DFT results

Formula & Symmetry & Case & Theory & Result \\
\hline
tetragonal Ag$_{2}$BeSnO$_{4}$ & I$\bar{4}$ & - & r2SCAN+rVV10 & volume 12.8 Å³/atom \\
Na2NdPd2 & P4/mbm & face: (0 0 1) & a learned potential, on slabs that it relaxed and DFT didn't & average surface energy of the equilibrium crystal shape from slabs relaxed with a machine-learned potential rather than DFT 0.44 J/m²; fractional contribution of the dominant facet family to the Wulff surface area, using MLFF-relaxed rather than DFT-relaxed slabs 75 %; flatness of the Wulff polyhedron based on surface slabs relaxed only with a machine-learned force field 1.79; equilibrium crystal shape (ECS) elongation from MLFF-relaxed slabs without DFT relaxation 1; sphericity Ψ of the Wulff construction from slabs optimized with a machine-learned interatomic potential and not with DFT 0.86; {001} contribution to the surface area of the equilibrium crystal shape (ECS), from slabs optimized with an ML potential rather than DFT 2 % \\
orthorhombic Ca$_{5}$La$_{5}$Ge$_{6}$ & Amm2 & - & r²SCAN & shear modulus of elasticity 30 GPa; modulus of elasticity in tension 74 GPa \\
monoclinic Li$_{31}$ZnO(CN$_{2}$)$_{15}$(OH) & Cm & - & r2SCAN+rVV10 & B$_{0}$ 52 GPa \\
cubic HfAu$_{7}$ & Fm$\bar{3}$m & - & r²SCAN & crystallographic density D$_{x}$ 17.98 g cm⁻³; cohesive energy of the solid 3.86 eV/atom; Fermi-level density of states 0.535 per eV per atom \\
Ga2SbSe2 & R-3m & (0001) surface & r2SCAN+D4 & surface formation energy 0.12 J/m² \\
Nb5VO15 & Cc & - & r²SCAN & ΔH$_{f}$ -2.81 eV/atom \\
Mg2Sc2SbN5 & P-1 & - & HSE & calculated band gap 2.91 eV \\